With binary-encounter-Bethe (BEB) theory on G0W0 levels//ωB97X-D3(BJ), we obtain for gaseous Ge(OH)(OtBu) (name: (tert-butoxo)(hydroxo)germanium) (remark: not checked against measurements) a 70 eV total electron ionisation (EI) cross-section of 18.5 Å², a 100 eV total electron ionisation (EI) cross-section of 18.1 Å², a 200 eV total electron ionisation (EI) cross-section of 14.5 Å², a 500 eV total electron ionisation (EI) cross-section of 8.57 Å² and a 1000 eV total electron ionisation (EI) cross-section of 5.21 Å². Calculations on a Zn atom (bonded to 4 O; 2.86 Å from the defect) at interstitial H (charge +1; as a hydroxyl; nearest metals Zn at 2.2 Å, Zn at 2.3 Å, Zn at 2.5 Å, Zn at 2.8 Å and Zn at 2.9 Å) in indium zinc oxide (amorphous, 1 In per 5 Zn) with r2SCAN (remark: not checked against measurements; a learned potential made the glass; without the cell's charged background, about 0.2 eV higher per unit of positive charge; with the core hole its sign may differ) yield an initial-state contribution to the Zn 1s binding energy shift from the average over Zn atoms in the defect-free film of 0.50 eV and a ΔE<sub>B</sub>(Zn 1s, initial state) with respect to the same site in the defect-free cell of 0.19 eV.